Task: estimate the LDA result for Si3Se2O4 (space group C2, No. 5).
Answer: average electron effective mass 0.43 mₑ